Calculated properties

1. ZrRuIn in Cmcm: DFT-PBEsol (remark: without LO-TO splitting) highest optical phonon frequency at Γ 208 cm⁻¹
2. CaMgAu2 in P4/mmm, (110) surface, 7.2 Å film: DFT-HSE06 (remark: doubtful: it includes the strain energy of another functional's geometry) E_surf 0.69 J/m^2